Task: estimate the r²SCAN result for an O atom (bonded to 1 In and 2 Ga; 3.51 Å from the defect) at interstitial H (charge -1; as a hydroxyl; nearest metals Ga at 2.4 Å, Zn at 2.5 Å, In at 2.5 Å, Zn at 3.0 Å and In at 3.0 Å) in low-density a-InGaZnO4 (ρ = 4.75 g/cm³) (remark: such values missed their lab check; a learned potential made the glass; it may ionize in a larger cell; metals trap two of the electrons, and in HSE06 such forms are almost never as stable as charge +1).
Answer: ¹⁷O quadrupolar coupling constant C_Q 4.58 MHz and electric field gradient asymmetry parameter 0.78